Computed values

1. GeAs2Se4 (R-3m), interstitial Li: the study of a defect (r2SCAN+rVV10, against HSE06's band edges) E$_{form}$ (mid-gap Fermi level, growth conditions favoring the defect) 0.78 eV, ΔE$_f$ of the interstitial (E$_F$ at mid-gap, μ of the pure element) -1.33 eV